Computed values

formula & space group & theory & specific isochoric heat capacity c$_v$ at T = 298 K [J/g·K] \\
\hline
Ba$_5$Sb$_3$F & I4/mcm & r²SCAN+rVV10 & 0.205 \\
alpha-YSF & P4/nmm & r2SCAN meta-GGA & 0.478 \\
SrAl$_2$GeO$_6$ & C2/c & r2SCAN meta-GGA & 0.562 \\
CaUO$_4$ & R$\bar{3}$m & r2SCAN meta-GGA & 0.344 \\
Ca3In2P4 & Pnnm & r2SCAN meta-GGA & 0.437 \\
Ga3AlP4 & I-42m & r2SCAN meta-GGA & 0.474 \\
K$_3$V$_5$O$_{14}$ & P31m & r2SCAN meta-GGA & 0.690 \\
Sr$_2$Ni(BO$_3$)$_2$ & C2/m & r²SCAN+U & 0.535 \\
AgCuAl$_2$Te$_4$ & I$\bar{4}$ & r²SCAN+rVV10 & 0.255 \\
Sr$_4$SbPO & I4mm & r²SCAN+rVV10 & 0.317 \\
ScSbSe$_3$ & P2$_1$/m & r²SCAN+rVV10 & 0.296 \\
Zn$_2$TiO$_4$ & Fd$\bar{3}$m & r2SCAN meta-GGA & 0.565 \\